{"compound": "Mg4CoO5", "space_group": "R-3m", "system": "N substituting for O (site 1 of 3), 6.67% N", "method": "DFT-PBEsol", "remark": "doubtful", "spin polarisation near the Fermi level [%]": -39.23}
{"compound": "hexagonal RhCu", "space_group": "P-6m2, hexagonal", "method": "DFT-r2SCAN", "remark": "doubtful", "spin polarisation near the Fermi level [%]": -48.33, "largest spin moment on one atom [μB]": 0.566}
{"compound": "YCo4Ni", "space_group": "Cmmm", "method": "DFT-PBEsol", "spin polarisation near the Fermi level [%]": -67.25, "largest spin moment on one atom [μB]": 1.583, "energy of mixing from YNi5 and YCo5 in the P6/mmm structure [meV/atom]": 8.485}
{"compound": "cubic MoSi3C4", "space_group": "P-43m, cubic", "method": "DFT-PBE", "remark": "not the ground state", "spin polarisation near the Fermi level [%]": 19.91, "energy of mixing from SiC and MoC in the F-43m structure [meV/atom]": 297.2}